- Al8 Co1 Pt2 Ru5 [I4/mmm, tetragonal]: DFT (r2SCAN) average DOS within approximately ±0.4 eV of the Fermi level 0.449 states/eV per atom
- Cr1 Ga1 Pt2 [P4/mmm, tetragonal]: r2SCAN+SOC average DOS within approximately ±0.4 eV of the Fermi level 0.308 states/eV per atom, largest atomic spin magnetic moment 3.611 μB, maximum magnitude of the site-projected orbital moment 0.045 μB
- Ba3Sr3Ir3Al2Ga [Cm], -1.6% uniaxial strain along [010]: HSEsol average DOS within approximately ±0.4 eV of the Fermi level 0.650 states/eV per atom, elastic strain energy 1.143 meV atom⁻¹, σ_uniaxial (tensile > 0) -0.662 GPa
- SrCa3Ir2Ag2N2 [Cmmm]: DFT-PBEsol average DOS within approximately ±0.4 eV of the Fermi level 0.379 states/eV per atom, ΔE vs. Fmmm order -9.587 meV atom⁻¹
- Hf1 Mo1 N6 Zr4 [Pm, monoclinic], -1.2% uniaxial strain along [001]: r2SCAN+rVV10 average DOS within approximately ±0.4 eV of the Fermi level 0.316 states/eV per atom, elastic strain energy 1.749 meV atom⁻¹, σ_uniaxial (tensile > 0) -3.958 GPa
- Al3 Cr1 [I4/mmm, tetragonal]: DFT-PBEsol average DOS within approximately ±0.4 eV of the Fermi level 0.464 states/eV per atom, Hill shear modulus 89.17 GPa, Young's modulus (Voigt–Reuss–Hill average) 213.2 GPa, largest atomic spin magnetic moment 1.798 μB, Poisson's ratio (Voigt–Reuss–Hill average) 0.196, longitudinal wave velocity of the polycrystalline aggregate 7.769 km s⁻¹
- C6 Nb1 Si4 Zr1 [Pmm2, orthorhombic]: hybrid DFT (HSE06) average DOS within approximately ±0.4 eV of the Fermi level 0.135 states/eV per atom
- S6 Si5 [C2/m, monoclinic]: DFT-PBEsol average DOS within approximately ±0.4 eV of the Fermi level 0.286 states/eV per atom
- Bi4 Ge1 Se3 [P2/c, monoclinic]: BEEF-vdW average DOS within approximately ±0.4 eV of the Fermi level 0.487 states/eV per atom
- Bi6 Fe1 O12 [R-3, rhombohedral]: DFT (r2SCAN) average DOS within approximately ±0.4 eV of the Fermi level 0.396 states/eV per atom, spin polarization around the Fermi energy -0.89 %, largest atomic spin magnetic moment 2.682 μB
- Mo2 Re2 S7 Se1 [P3m1, trigonal]: r2SCAN+D3(BJ) average DOS within approximately ±0.4 eV of the Fermi level 0.481 states/eV per atom
- Hf1 O4 W1 [P4/nmm, tetragonal]: DFT (LDA) average DOS within approximately ±0.4 eV of the Fermi level 0.700 states/eV per atom
- Al9 Cu4 Ni1 Ru2 [P4mm, tetragonal]: HSE12s average DOS within approximately ±0.4 eV of the Fermi level 0.220 states/eV per atom
- Al1 Fe2 Zn1 [I4/mmm, tetragonal], spins alternating (110) planes: DFT (LDA) average DOS within approximately ±0.4 eV of the Fermi level 1.057 states/eV per atom, spin polarization around the Fermi energy 13.86 %, largest atomic spin magnetic moment 2.040 μB
- Mo2 Se8 V1 W1 [Imm2, orthorhombic]: rev-vdW-DF2 average DOS within approximately ±0.4 eV of the Fermi level 0.341 states/eV per atom
- Ge3 Si1 Ta4 Zr4 [Pm, monoclinic], on the lattice of Zr4Mo4SiGe3: vdW-DF2 average DOS within approximately ±0.4 eV of the Fermi level 0.547 states/eV per atom
- Ag2CuSbSe4 [Pmm2]: DFT (r2SCAN) average DOS within approximately ±0.4 eV of the Fermi level 0.543 states/eV per atom
- La4 Pb3 [R-3, rhombohedral]: hybrid DFT (HSE06) (remark: doubtful: this method may have relaxed the cell to another structure than the given one) average DOS within approximately ±0.4 eV of the Fermi level 0.328 states/eV per atom
- Co4 Ni1 Si9 W1 [R3m, rhombohedral]: HISS average DOS within approximately ±0.4 eV of the Fermi level 0.212 states/eV per atom
- Ge3 La4 Se3 Y2 [C2/m, monoclinic]: HISS average DOS within approximately ±0.4 eV of the Fermi level 0.179 states/eV per atom
- Ca3 Hf2 Se7 [I4/mmm, tetragonal]: DFT (LDA) average DOS within approximately ±0.4 eV of the Fermi level 0.140 states/eV per atom
- N7 Ru3 Ti2 Zr2 [R3m, rhombohedral], -1.5% biaxial strain in the (0001) plane, other dimensions held: r2SCAN+SOC average DOS within approximately ±0.4 eV of the Fermi level 0.315 states/eV per atom
- LaCo4B [P6/mmm], no spin: DFT (r2SCAN) average DOS within approximately ±0.4 eV of the Fermi level 1.341 states/eV per atom
- In1 Mg1 Ni1 Pt1 [P4/mmm, tetragonal]: r2SCAN-L average DOS within approximately ±0.4 eV of the Fermi level 0.406 states/eV per atom